First-principles data

F (space group No. 166), P = 2 GPa by rVV10 (remark: doubtful: two programs disagree under rVV10) => conduction-band effective mass 1.32 m0
ScRe5 (space group C2/m) by r²SCAN => bulk modulus B_0 292 GPa
Sc2Rh4ZnAl (space group No. 123) by PBEsol => lowest ω_opt(Γ) (< 0 if imaginary) 116.2 cm-1
Sc2S2Se (space group No. 160) by r²SCAN+D3(BJ) => average volume per atom 22 A^3/atom
In5Ga2As2Sb5 (space group No. 160), P = 1 GPa by PBEsol => average volume per atom 30 A^3/atom
MoAg (space group No. 166) by PBEsol => N(E) within ~0.2 eV of E_F 0.744 states/eV per atom, average v_F 5.940 10⁵ m/s
TiBi2AlO6 (space group No. 146) by PBEsol => bulk modulus B_0 127 GPa
Nb3FeCu (space group No. 69), -1.5% equibiaxial strain in (001) by PET-MAD-S 1.6 (machine-learned potential) => average volume per atom 16 A^3/atom
MgGeTeO6 (space group No. 149) by SCAN => average volume per atom 11 A^3/atom
La2CoAg (space group No. 160) by PBEsol => ΔE_f -0.1 eV per atom
Ti2Cu3 (space group No. 63), [001]–[100] shear strain: +1.5% by MACE-MPA-0 (machine-learned potential) => strain energy 0.595 meV per atom, shear stress 0.909 GPa
PtMn (space group P4/mmm), +0.75% uniaxial strain along [100] by HISS => total magnetic moment per atom 0.0 μB per atom